With HSE06 on r²SCAN geometries, we obtain for an O atom (bonded to 3 Ga; 3.05 Å from the defect) at an O vacancy (charge 0; the missing O was bonded to 3 Ga; nearest metals Ga at 1.4 Å, Ga at 1.5 Å, Ga at 2.8 Å, Ga at 3.2 Å and Ga at 3.3 Å) in amorphous Ga2O3 (remark: such values missed their lab check; a learned potential made the glass) a ¹⁷O quadrupolar coupling constant C_Q of 6.25 MHz.
Calculations on an O atom (bonded to 3 In and 1 Ga; 3.20 Å from the defect) at an O vacancy holding one H (charge -1; as H on metal; the missing O was bonded to 2 In and 1 Ga; nearest metals Ga at 1.9 Å, In at 2.3 Å, In at 2.5 Å, In at 3.6 Å and Ga at 3.7 Å) in amorphous In-Ga-O with In:Ga = 1:1 with r2SCAN (remark: such values missed their lab check; a learned potential made the glass; it may ionize in a larger cell; metals trap two of the electrons, and in HSE06 such forms are almost never as stable as charge +1) yield a ¹⁷O quadrupolar coupling constant C_Q of 1.34 MHz and an asymmetry η_Q of the quadrupole coupling tensor of 0.73.
With LAK on r²SCAN geometries, we obtain for an O atom (bonded to 1 Ga and 2 Zn; 1.61 Å from the defect) at interstitial H (charge +1; as a hydroxyl; nearest metals Ga at 2.4 Å, Ga at 2.6 Å, Zn at 2.6 Å, Ga at 2.6 Å and Zn at 3.2 Å) in amorphous Ga-Zn-O with Ga:Zn = 2:1 (remark: such values missed their lab check; a learned potential made the glass) a ¹⁷O quadrupolar coupling constant C_Q of -3.32 MHz.
Calculations on an O atom (bonded to 1 In and 2 Ga; 4.00 Å from the defect) at an O vacancy holding one H (charge +1; as H on metal; the missing O was bonded to 3 Ga; nearest metals Ga at 2.0 Å, Ga at 2.1 Å, Ga at 2.2 Å, In at 3.5 Å and In at 3.7 Å) in amorphous In-Ga oxide (In:Ga = 1:5) with r2SCAN (remark: such values missed their lab check; a learned potential made the glass) yield a ¹⁷O quadrupolar coupling constant C_Q of 4.88 MHz and an asymmetry η_Q of the quadrupole coupling tensor of 0.17.